Calculated properties

r2SCAN meta-GGA predicts that Ti₂NiGe₂ (Pm, #6) has a mass density of 6.46 g/cm3, an energy relative to competing phases of 81 meV atom⁻¹, a cohesive energy (E_coh) of 4.99 eV atom⁻¹ and a density of states at the Fermi energy of 0.25 per eV per atom. r2SCAN+rVV10 predicts that LaMg₂AsS₅ (P2₁, #4) has a mass density of 3.64 g/cm3, an energy relative to competing phases of 43 meV atom⁻¹ and a cohesive energy (E_coh) of 4.41 eV atom⁻¹.